CrAlLa<sub>3</sub>S<sub>7</sub> (P2<sub>1</sub>) by r2SCAN meta-GGA => energy above hull 0.0 meV/atom, cohesive energy 5.32 eV/atom, density 4.33 g/cm³